Calculated properties

With HSE06 (partly with r2SCAN force constants) + T-matrix and Boltzmann transport, we obtain for gallium vacancies in GaAs (-3 charge state, 1 × 10²⁰ defects per cm³, excluding phonon scattering by free carriers) (remark: the same calculation in r2SCAN missed its lab check on dopants that give free carriers; the defect's scattering is probably a little low; the change in the bonds probably reaches beyond the atoms calculated; from a small supercell, whose images affect the defect strongly; a lower structure may have been missed; this charge state may not be the stable one) a reduction of the lattice thermal conductivity at 300 K of 58 % and an added thermal resistivity at 300 K of 30 m K/kW.
With r2SCAN + T-matrix and Boltzmann transport, we obtain for a H_i center in MgO (+1 charge state, 1 × 10²⁰ defects per cm³, excluding phonon scattering by free carriers) (remark: this method missed its lab check on dopants that give free carriers; the defect's scattering is probably a little low) a reduction of the lattice thermal conductivity at 300 K of 21 % and an added thermal resistivity at 300 K of 4.8 m K/kW.
Calculations on a W_Si center in Si (neutral defect with 2 unpaired electrons, concentration 1 × 10²⁰ cm⁻³) with PBEsol (partly with r2SCAN force constants) + T-matrix and Boltzmann transport (remark: the same calculation in r2SCAN missed its lab check; leaves out scattering by the defect's spin or reorientation; from a small supercell, whose images affect the defect strongly) yield a reduction of the lattice thermal conductivity at 300 K of 65 % and an added thermal resistivity at 300 K of 14 m K/kW.
Calculations on a F_i center in c-In2O3 (-1 charge state, 1 × 10²⁰ defects per cm³, excluding phonon scattering by free carriers) with r2SCAN + T-matrix and Boltzmann transport (remark: this method missed its lab check on dopants that give free carriers; the defect's scattering is probably a little low) yield a reduction of the lattice thermal conductivity at 300 K of 6.4 % and an added thermal resistivity at 300 K of 5.1 m K/kW.
Calculations on Ga on Ge's site in zinc-blende GeSi [F-43m] (ordered model, charge -1, no free-carrier scattering, 1e20 defects/cm³) with HSE06 (partly with r2SCAN force constants) + T-matrix and Boltzmann transport (remark: the same calculation in r2SCAN missed its lab check on dopants that give free carriers; the real, disordered material conducts heat much less well) yield a reduction of the lattice thermal conductivity at 300 K of 12 % and an added thermal resistivity at 300 K of 1.0 m K/kW.
Calculations on interstitial Al in 4H-SiC [P63mc] (4H polytype, charge +3, no free-carrier scattering, 1e20 defects/cm³, averaged over directions) with HSE06 (partly with r2SCAN force constants) + T-matrix and Boltzmann transport (remark: the same calculation in r2SCAN missed its lab check on dopants that give free carriers; the defect's scattering is probably a little low) yield a reduction of the lattice thermal conductivity at 300 K of 40 % and an added thermal resistivity at 300 K of 1.4 m K/kW.
With r2SCAN + T-matrix and Boltzmann transport, we obtain for a P_i center in cubic BN (+1 charge state, 1 × 10²⁰ defects per cm³, excluding phonon scattering by free carriers) (remark: this method missed its lab check on dopants that give free carriers; the defect's scattering is probably a little low) a reduction of the lattice thermal conductivity at 300 K of 70 % and an added thermal resistivity at 300 K of 2.8 m K/kW.
With HSE06 (partly with r2SCAN force constants) + T-matrix and Boltzmann transport, we obtain for Sn on In's site in ZnInGaO4 [R3m] (ordered model, charge +1, no free-carrier scattering, 1e20 defects/cm³, averaged over directions) (remark: the same calculation in r2SCAN missed its lab check on dopants that give free carriers; the defect's scattering is probably a little low; the real, disordered material conducts heat much less well; probably a little high, from the phonon mesh) a reduction of the lattice thermal conductivity at 300 K of 2.7 % and an added thermal resistivity at 300 K of 1.1 m K/kW.
Calculations on an Au_i center in Ge (+1 charge state, 1 × 10²⁰ defects per cm³, excluding phonon scattering by free carriers) with HSE06 (partly with r2SCAN force constants) + T-matrix and Boltzmann transport (remark: the same calculation in r2SCAN missed its lab check on dopants that give free carriers; rough, as an atom is too loosely held to be harmonic) yield a reduction of the lattice thermal conductivity at 300 K of 59 % and an added thermal resistivity at 300 K of 22 m K/kW.
With PBEsol (partly with r2SCAN force constants) + T-matrix and Boltzmann transport, we obtain for an As_Si center in β-Si3N4 [P6_3/m, no. 176] (1E20 defects/cm3 of charge -1, As shifted off its lattice site (interstitial-like, adjacent vacancy), no phonon scattering by carriers, direction-averaged) (remark: the same calculation in r2SCAN missed its lab check on dopants that give free carriers; the defect's scattering is probably a little low; may not be converged in the phonon mesh; this method makes the pure crystal's conductivity far too high; a defect's relative effect may be much too large) a reduction of the lattice thermal conductivity at 300 K of 58 %.
Calculations on S on As's site in cubic BAs [F-43m] (charge +1, no free-carrier scattering, 1e20 defects/cm³) with HSE06 (partly with r2SCAN force constants) + T-matrix and Boltzmann transport (remark: the same calculation in r2SCAN missed its lab check on dopants that give free carriers) yield a reduction of the lattice thermal conductivity at 300 K of 83 % and an added thermal resistivity at 300 K of 3.1 m K/kW.
With r2SCAN + T-matrix and Boltzmann transport, we obtain for a N_O center in α-Al2O3 (1E20 defects/cm3 of charge +5, N shifted off its lattice site (interstitial-like, adjacent vacancy), no phonon scattering by carriers, direction-averaged) (remark: this method missed its lab check on dopants that give free carriers; the defect's scattering is probably a little low) a reduction of the lattice thermal conductivity at 300 K of 36 % and an added thermal resistivity at 300 K of 14 m K/kW.
Calculations on a Sb_C center in cubic C [Fd-3m, no. 227] (neutral charge state, 1 unpaired electron, defect concentration 1 × 10²⁰ cm⁻³) with PBEsol (partly with r2SCAN force constants) + T-matrix and Boltzmann transport (remark: the same calculation in r2SCAN missed its lab check; leaves out scattering by the defect's spin or reorientation; rough, as its electronic state depends on the k-points; the force constants are rough; sensitive to a small gap between the defect's levels) yield a reduction of the lattice thermal conductivity at 300 K of 81 % and an added thermal resistivity at 300 K of 1.8 m K/kW.
With r2SCAN + T-matrix and Boltzmann transport, we obtain for a Mo_In center in InP (defect density 1e20 cm-3, +1 charge state, 2 unpaired spins, electron-phonon scattering not included) (remark: this method missed its lab check on dopants that give free carriers; the defect's scattering is probably a little low; leaves out scattering by the defect's spin or reorientation) a reduction of the lattice thermal conductivity at 300 K of 43 % and an added thermal resistivity at 300 K of 12 m K/kW.
With r2SCAN + T-matrix and Boltzmann transport, we obtain for a Ta_Zn center in ZnO (charge state +3, free-carrier scattering neglected, defect concentration 1 × 10²⁰ cm⁻³, directionally averaged) (remark: this method missed its lab check on dopants that give free carriers; the defect's scattering is probably a little low) a reduction of the lattice thermal conductivity at 300 K of 60 % and an added thermal resistivity at 300 K of 31 m K/kW.
Calculations on F on O's site in β-Ga2O3 [C2/m] (threefold (two octahedral Ga neighbors) O site, charge +1, no free-carrier scattering, 1e20 defects/cm³, averaged over directions) with HSE06 (partly with r2SCAN force constants) + T-matrix and Boltzmann transport (remark: the same calculation in r2SCAN missed its lab check on dopants that give free carriers; the defect's scattering is probably a little low; probably a little high, from the phonon mesh) yield a reduction of the lattice thermal conductivity at 300 K of 5.4 % and an added thermal resistivity at 300 K of 3.5 m K/kW.
Calculations on a Na_Sn center in tetragonal rutile SnO2 (charge state -3, free-carrier scattering neglected, defect concentration 1 × 10²⁰ cm⁻³, directionally averaged) with r2SCAN + T-matrix and Boltzmann transport (remark: this method missed its lab check on dopants that give free carriers; the defect's scattering is probably a little low; the change in the bonds probably reaches beyond the atoms calculated) yield a reduction of the lattice thermal conductivity at 300 K of 30 % and an added thermal resistivity at 300 K of 9.1 m K/kW.
With PBEsol (partly with r2SCAN force constants) + T-matrix and Boltzmann transport, we obtain for an Al_In center in InN (isotropic average, with 1e20 neutral defects per cm³) (remark: the same calculation in r2SCAN missed its lab check; the host's gap nearly or wholly closes in this functional) a reduction of the lattice thermal conductivity at 300 K of 44 % and an added thermal resistivity at 300 K of 6.9 m K/kW.
With PBEsol (partly with r2SCAN force constants) + T-matrix and Boltzmann transport, we obtain for a Si_Hf center in baddeleyite-type HfO2 (charge state -2, free-carrier scattering neglected, defect concentration 1 × 10²⁰ cm⁻³, directionally averaged) (remark: the same calculation in r2SCAN missed its lab check on dopants that give free carriers; the defect's scattering is probably a little low; the host's anharmonic force constants fit less well than usual) a reduction of the lattice thermal conductivity at 300 K of 18 % and an added thermal resistivity at 300 K of 16 m K/kW.
Calculations on a Mo_Ga center in GaP (-1 charge state, 1 × 10²⁰ defects per cm³, excluding phonon scattering by free carriers) with HSE06 (partly with r2SCAN force constants) + T-matrix and Boltzmann transport (remark: the same calculation in r2SCAN missed its lab check on dopants that give free carriers; the defect's scattering is probably a little low; from a small supercell, whose images affect the defect strongly) yield a reduction of the lattice thermal conductivity at 300 K of 25 % and an added thermal resistivity at 300 K of 3.0 m K/kW.
With HSE06 (partly with r2SCAN force constants) + T-matrix and Boltzmann transport, we obtain for a Ti_Al center in AlAs (+1 charge state, 1 × 10²⁰ defects per cm³, excluding phonon scattering by free carriers) (remark: the same calculation in r2SCAN missed its lab check on dopants that give free carriers; the defect's scattering is probably a little low) a reduction of the lattice thermal conductivity at 300 K of 56 % and an added thermal resistivity at 300 K of 13 m K/kW.
With PBEsol (partly with r2SCAN force constants) + T-matrix and Boltzmann transport, we obtain for a Ge_Sb center in GaSb (-1 charge state, 1 × 10²⁰ defects per cm³, excluding phonon scattering by free carriers) (remark: the same calculation in r2SCAN missed its lab check on dopants that give free carriers; the defect's scattering is probably a little low; the host's gap nearly or wholly closes in this functional) a reduction of the lattice thermal conductivity at 300 K of 14 % and an added thermal resistivity at 300 K of 5.7 m K/kW.
Calculations on a Ge_Al center in zincblende AlP (+1 charge state, 1 × 10²⁰ defects per cm³, excluding phonon scattering by free carriers) with PBEsol (partly with r2SCAN force constants) + T-matrix and Boltzmann transport (remark: the same calculation in r2SCAN missed its lab check on dopants that give free carriers; the defect's scattering is probably a little low) yield a reduction of the lattice thermal conductivity at 300 K of 34 % and an added thermal resistivity at 300 K of 6.3 m K/kW.
With HSE06 (partly with r2SCAN force constants) + T-matrix and Boltzmann transport, we obtain for Hf on Ga's site in wurtzite GaN [P63mc] (charge +1, no free-carrier scattering, 1e20 defects/cm³, averaged over directions) (remark: the same calculation in r2SCAN missed its lab check on dopants that give free carriers; the defect's scattering is probably a little low; from a small supercell, whose images affect the defect strongly) a reduction of the lattice thermal conductivity at 300 K of 55 % and an added thermal resistivity at 300 K of 5.2 m K/kW.
Calculations on P on Al's site in wurtzite AlN [P63mc] (neutral, 1e20 defects/cm³, averaged over directions) with r2SCAN + T-matrix and Boltzmann transport (remark: this method missed its lab check) yield a reduction of the lattice thermal conductivity at 300 K of 59 % and an added thermal resistivity at 300 K of 4.3 m K/kW.
Calculations on interstitial H in zinc-blende BP [F-43m] (charge -1, no free-carrier scattering, 1e20 defects/cm³) with HSE06 (partly with r2SCAN force constants) + T-matrix and Boltzmann transport (remark: the same calculation in r2SCAN missed its lab check on dopants that give free carriers; from a small supercell, whose images affect the defect strongly) yield a reduction of the lattice thermal conductivity at 300 K of 39 % and an added thermal resistivity at 300 K of 1.2 m K/kW.